r²SCAN predicts that La3Zn8 (Immm) has a shear modulus of 25.2 GPa, a Young's modulus of 66.9 GPa, a Poisson ratio of 0.33, a density of 6.54 g/cm³, a hydrostatic bulk modulus of 64.8 GPa and a universal anisotropy index of 0.42.

r²SCAN gives intermetallic MgRh4 (I4/m) a reflectance (450 nm) of 71 %, a reflectance (550 nm) of 73 %, a reflectance (633 nm) of 74 % and a reflectance (650 nm) of 74 %.